DFT results

We ran PET-OMat-S (machine-learned potential) on PbRb<sub>2</sub>Cl<sub>4</sub> (space group No. 12) (remark: doubtful: it relaxed to a cell whose proportions differ from the given one's by over 8%) and found that its shear modulus (Hill average) is 6.79 GPa, its Young's modulus (Hill average) is 17.40 GPa, its Poisson's ratio (Hill average) is 0.281, its longitudinal speed of sound in a polycrystal is 2.527 km/s, its transverse speed of sound in a polycrystal is 1.395 km/s and its elastic Debye temperature is 141.0 K. We ran SevenNet-l3i5 (machine-learned potential) on TiRu4NiAl2 (space group R-3m) and found that its shear modulus (Hill average) is 60.66 GPa, its Young's modulus (Hill average) is 167.5 GPa, its elastic constant C11 is 313.2 GPa, its elastic constant C12 is 192.2 GPa, its elastic constant C13 is 190.3 GPa and its elastic constant C33 is 329.1 GPa. We ran PET-MAD-S 1.6 (machine-learned potential) on MgCd2ZnSe4 (space group P-42m) and found that its shear modulus (Hill average) is 19.20 GPa, its Young's modulus (Hill average) is 51.19 GPa, its elastic constant C11 is 66.96 GPa, its elastic constant C12 is 42.45 GPa, its elastic constant C13 is 43.72 GPa and its elastic constant C33 is 65.60 GPa. When Ba<sub>4</sub>SrCdN<sub>2</sub>Bi<sub>2</sub> (space group No. 65) is calculated with DFT (PBEsol), the shear modulus (Hill average) is 31.29 GPa, the Young's modulus (Hill average) is 76.01 GPa, the Poisson's ratio (Hill average) is 0.215, the longitudinal speed of sound in a polycrystal is 3.591 km/s, the transverse speed of sound in a polycrystal is 2.164 km/s and the elastic Debye temperature is 230.0 K. We ran PET-OMat-S (machine-learned potential) on CdNi<sub>2</sub>Pd (space group No. 123) and found that its shear modulus (Hill average) is 46.61 GPa, its Young's modulus (Hill average) is 126.0 GPa, its elastic constant C11 is 178.4 GPa, its elastic constant C12 is 133.0 GPa, its elastic constant C13 is 124.3 GPa and its elastic constant C33 is 159.8 GPa. When ZrCoNiCu (space group Pmmm) is calculated with SevenNet-0 (machine-learned potential), the shear modulus (Hill average) is 35.33 GPa, the Young's modulus (Hill average) is 97.11 GPa, the Poisson's ratio (Hill average) is 0.374, the longitudinal speed of sound in a polycrystal is 4.616 km/s, the transverse speed of sound in a polycrystal is 2.068 km/s and the elastic Debye temperature is 290.3 K. We ran rVV10 on C<sub>14</sub>H<sub>14</sub>N<sub>4</sub>S<sub>4</sub> (space group No. 2) and found that its shear modulus (Hill average) is 6.32 GPa, its Young's modulus (Hill average) is 17.02 GPa and its Poisson's ratio (Hill average) is 0.347. We ran MACE-MPA-0 (machine-learned potential) on Co<sub>3</sub>RhNb<sub>2</sub> (space group No. 166) and found that its shear modulus (Hill average) is 75.70 GPa, its Young's modulus (Hill average) is 204.8 GPa, its elastic constant C11 is 341.5 GPa, its elastic constant C12 is 188.9 GPa, its elastic constant C13 is 175.3 GPa and its elastic constant C33 is 324.4 GPa. When TiMn2Ga5 (space group I4/mmm) is calculated with PET-OMat-S (machine-learned potential), the shear modulus (Hill average) is 59.02 GPa, the Young's modulus (Hill average) is 149.6 GPa, the elastic constant C11 is 167.9 GPa, the elastic constant C12 is 75.87 GPa, the elastic constant C13 is 77.22 GPa and the elastic constant C33 is 167.4 GPa. We ran DFT (PBEsol) on Hg<sub>2</sub>Mg<sub>2</sub>S<sub>3</sub>Te (space group No. 160) and found that its shear modulus (Hill average) is 14.13 GPa, its Young's modulus (Hill average) is 38.84 GPa, its elastic constant C11 is 76.64 GPa, its elastic constant C12 is 43.11 GPa, its elastic constant C13 is 35.28 GPa and its elastic constant C33 is 81.13 GPa. We ran SevenNet-l3i5 (machine-learned potential) on InMoOF<sub>2</sub> (space group No. 123) and found that its shear modulus (Hill average) is 21.50 GPa, its Young's modulus (Hill average) is 60.72 GPa, its elastic constant C11 is 179.2 GPa, its elastic constant C12 is 60.81 GPa, its elastic constant C13 is 69.92 GPa and its elastic constant C33 is 304.0 GPa. We ran DFT (PBEsol) on PtCo<sub>3</sub>Fe<sub>3</sub>Mn (space group No. 99) (remark: not the ground state) and found that its shear modulus (Hill average) is 68.04 GPa, its Young's modulus (Hill average) is 181.3 GPa, its elastic constant C11 is 222.4 GPa, its elastic constant C12 is 180.3 GPa, its elastic constant C13 is 141.8 GPa and its elastic constant C33 is 249.4 GPa. We ran GFN1-xTB (tight binding) on Cu<sub>5</sub>FCl<sub>4</sub> (space group No. 139) and found that its shear modulus (Hill average) is 7.71 GPa, its Young's modulus (Hill average) is 22.31 GPa, its elastic constant C11 is 90.49 GPa, its elastic constant C12 is 57.44 GPa and its elastic constant C13 is 53.50 GPa. We ran MACE-MPA-0 (machine-learned potential) on Mg<sub>4</sub>P<sub>2</sub>BrCl (space group No. 82) and found that its shear modulus (Hill average) is 6.72 GPa, its Young's modulus (Hill average) is 18.67 GPa, its elastic constant C11 is 29.47 GPa, its elastic constant C12 is 27.51 GPa, its elastic constant C13 is 24.54 GPa and its elastic constant C33 is 45.05 GPa. When Cs<sub>2</sub>GeCl<sub>5</sub>Br (space group No. 107) is calculated with PET-OMAD-S (machine-learned potential), the shear modulus (Hill average) is 6.72 GPa, the Young's modulus (Hill average) is 16.88 GPa, the elastic constant C11 is 21.33 GPa, the elastic constant C12 is 5.77 GPa, the elastic constant C13 is 8.07 GPa and the elastic constant C33 is 17.39 GPa. We ran MACE-MPA-0 (machine-learned potential) on Pt<sub>7</sub>Ir<sub>2</sub> (space group No. 162) and found that its shear modulus (Hill average) is 78.27 GPa, its Young's modulus (Hill average) is 214.3 GPa, its elastic constant C11 is 391.8 GPa, its elastic constant C12 is 222.1 GPa, its elastic constant C13 is 205.1 GPa and its elastic constant C33 is 402.9 GPa. When GaCrInF<sub>6</sub> (space group No. 5) is calculated with hybrid DFT (HSE06), the shear modulus (Hill average) is 11.35 GPa, the Young's modulus (Hill average) is 30.04 GPa, the largest spin moment on one atom is 3.361 μB, the Poisson's ratio (Hill average) is 0.324, the longitudinal speed of sound in a polycrystal is 3.404 km/s and the transverse speed of sound in a polycrystal is 1.739 km/s. We ran PET-OMat-S (machine-learned potential) on Ni<sub>2</sub>YGe (space group No. 194) and found that its shear modulus (Hill average) is 46.71 GPa, its Young's modulus (Hill average) is 121.4 GPa, its elastic constant C11 is 200.0 GPa, its elastic constant C12 is 94.16 GPa, its elastic constant C13 is 63.03 GPa and its elastic constant C33 is 115.6 GPa. We ran MACE-MPA-0 (machine-learned potential) on Al<sub>3</sub>CoRu<sub>4</sub> (space group No. 123) (remark: not the ground state) and found that its shear modulus (Hill average) is 117.3 GPa, its Young's modulus (Hill average) is 297.5 GPa, its highest zone-centre vibration of the computed cell is 295.8 cm⁻¹, its Poisson's ratio (Hill average) is 0.268, its longitudinal speed of sound in a polycrystal is 6.612 km/s and its transverse speed of sound in a polycrystal is 3.722 km/s. We ran PET-OMat-S (machine-learned potential) on Sn<sub>8</sub>Ir (space group No. 189) and found that its shear modulus (Hill average) is 7.11 GPa, its Young's modulus (Hill average) is 20.07 GPa, its elastic constant C11 is 38.52 GPa, its elastic constant C12 is 33.50 GPa, its elastic constant C13 is 34.31 GPa and its elastic constant C33 is 71.24 GPa. We ran DFT (r2SCAN) on Ga<sub>2</sub>Au<sub>2</sub>Co (space group No. 156) (remark: doubtful) and found that its shear modulus (Hill average) is 24.90 GPa, its Young's modulus (Hill average) is 69.18 GPa, its elastic constant C11 is 145.9 GPa, its elastic constant C12 is 103.1 GPa, its elastic constant C13 is 66.34 GPa and its elastic constant C33 is 172.9 GPa. When CdNi<sub>5</sub>P (space group No. 123) (lattice fixed to that of Ni<sub>5</sub>InP) is calculated with SevenNet-l3i5 (machine-learned potential), the shear modulus (Hill average) is 50.96 GPa, the Young's modulus (Hill average) is 138.7 GPa, the elastic constant C11 is 220.6 GPa, the elastic constant C12 is 143.9 GPa, the elastic constant C13 is 132.7 GPa and the elastic constant C33 is 238.0 GPa. When In2Ga2PSb3 (space group R-3m) is calculated with SevenNet-0 (machine-learned potential), the shear modulus (Hill average) is 15.15 GPa, the Young's modulus (Hill average) is 41.04 GPa, the elastic constant C11 is 68.56 GPa, the elastic constant C12 is 37.03 GPa, the elastic constant C13 is 37.98 GPa and the elastic constant C33 is 59.96 GPa. We ran DFT (PBEsol) on GaSc<sub>4</sub>YN<sub>6</sub> (space group No. 156) (lattice fixed to that of YSc<sub>4</sub>InN<sub>6</sub>) and found that its shear modulus (Hill average) is 92.39 GPa, its Young's modulus (Hill average) is 234.1 GPa, its elastic constant C11 is 335.2 GPa, its elastic constant C12 is 102.7 GPa and its elastic constant C13 is 65.10 GPa.